We ran r2SCAN meta-GGA on a Ge vacancy near the interface of SiO2 on Si0.75Ge0.25(110) strained to Si (2.6 Å into the Si0.75Ge0.25 from interface 2, at a site bonded to 4 Si) (remark: one site in one model; shallow levels aren't counted; includes a wider rearrangement of the stack; the defect moves or rebonds away from this site) and found that its equilibrium charge state with E_F = E_VBM of Si₀.₇₅Ge₀.₂₅ is 0.00 e and its stable charge state at the CBM of Si₀.₇₅Ge₀.₂₅ is -1 e.